| compound | symmetry | method | remark | energy of mixing from LaCr2Si2C and LaCr2Ge2C in the P4/mmm structure [meV/atom] |
|---|---|---|---|---|
| La2Cr4Si3GeC2 | I4mm | r²SCAN | doubtful: it includes the strain energy of another functional's geometry | 2.337 |